1. Sc2VAsO8 in I-4m2: HSE06+BSE binding energy of the lowest direct exciton 1.193 eV, energy of the lowest bright exciton 4.179 eV, reflectance at 589 nm 13.67 %, refractive index at 589 nm 2.173